- MgRh3H (#221): r2SCAN energy of formation -0.24 eV per atom
- Li2Ba2BeSi5O14 (#9): r2SCAN energy of formation -3.04 eV per atom
- Fe5Co3P4 (#6): r2SCAN density 7.38 g/cm³, energy above competing phases 3 meV/atom, cohesive energy 4.66 eV/atom, states at Fermi level 0.29 per eV per atom
- Rb2TlBiS3 (#2): r2SCAN+rVV10 net moment 0.00 μB per atom
- CuCrSnSe4 (#74): r2SCAN+rVV10 volume 21.8 Å³ per atom
- Ni2Zn2B (#12): r2SCAN energy of formation -0.23 eV per atom
- KBaNbO4 (#12): r2SCAN, of the electrons alone refractive index 1.752, birefringence 0.053
- NaFe2O4 (#8): r2SCAN largest atomic moment 3.68 μB, magnetisation 0.00 T, lead of parallel spins over the best other order -172 meV per magnetic atom
- ThFe8Be4 (#139): r2SCAN calculated band gap 0.00 eV
- KH2F2(BF4) (#5): PBE calculated least direct gap 7.71 eV
- Co2WAl (#225): r2SCAN net moment 0.74 μB per atom
- PdTiF6 (#225): r2SCAN net moment 0.00 μB per atom